Simulation summary

Task: estimate the DFT-LDA result for BSe (P-3m1) (remark: doubtful: it includes the strain energy of another functional's geometry).
Answer: ΔE relative to R-3m 3.64 meV/atom

Q: What does hybrid DFT (HSE06) give for ZnAu$_3$Sc$_2$Mg$_2$ (P-4m2)?
A: The calculated bandgap is 0.00 eV.

Q: What does DFT (PBEsol) give for Al$_2$Sc (P6/mmm)?
A: The V/N is 18.0 Å^3/atom.

Task: estimate the HSEsol result for Ru$_4$V$_3$Zr (P4/mmm).
Answer: density of states within about 0.2 eV of the Fermi energy 0.309 states/eV per atom, spin polarisation in the vicinity of the Fermi level 50.93 % and maximum site-projected spin moment 2.035 μ_B